Simulation summary

According to r2SCAN+rVV10, the etch step (*O)3Si(OH) + HF(g) + HF(g) → (*O)2SiF(OH) + *OH + HF(g) (HF breaking the Si-O back bond, with a second HF as the proton's relay) on amorphous SiO2 surface with 1.4 free OH/nm² (surface Si with pre-reaction bonds to O of 1.62, 1.64, 1.64 and 1.66 Å, of which the 1.66 Å one breaks, lateral cell area 1.45 nm²) (remark: one patch of a glass that a learned potential made; one site of one small amorphous model; the surface is metastable, as it has a lower form) has a zero-point correction ΔE_ZPE to the adsorption energy of the co-adsorbed reactant pair of 0.18 eV.
At the r2SCAN+rVV10 level, the etch step (*Si)SiCl3 + HF(g) + H2O(g) → *SiH + H2O(g) + SiCl3F(g) (HF breaking the last Si-Si back bond, with H2O as the proton's relay) on Si(111), with one H on each top Si atom (1.15 nm² cell) shows a ΔZPE of co-adsorption of both reactants, pre-reaction of 0.15 eV and a zero-point correction to ΔEr, non-interacting reactants to non-interacting products of 0.01 eV.